Formula  Case  Theory  Remark  Result
loss of one H atom from adsorbed CH2CH(O)CHC to the Ir(111) surface, leaving CHCH(O)CHC* and H*  -  RPBE//rev-vdW-DF2  not checked against measurements  energy of reaction with all species adsorbed separately 0.45 eV
wurtzite ZnO with Sc on 4.17% of the cation sites and compensating vacancies on 2.08% of the cation sites  stress-free, one quasi-random Zn45Sc2O48 cell, uniform polarization reversal through the layered hexagonal structure  LDA  not checked against measurements  ferroelectric switching barrier 92.4 meV per formula unit; energy difference between the reversed and initial states at fixed dopant positions 0.0 meV per formula unit
loss of one H atom from adsorbed CH3CH2CH2CH3 to the surface, forming CH3CH2CH2CH2* and H*, on Si-terminated TiSi2 (C54) (111)  -  r2SCAN+rVV10//rev-vdW-DF2  not checked against measurements  energy of reaction with all species adsorbed separately 0.08 eV
EtCOOH adsorbed on bare anatase TiO2(101)  adsorbed as the whole molecule, 0.86 per square nanometre  r2SCAN+rVV10  -  E_def,surf 0.40 eV; deformation energy of the adsorbate 0.22 eV; interaction energy of the strained adsorbate and surface in the distortion/interaction analysis -2.08 eV; non-local van der Waals contribution to the adsorption energy -0.34 eV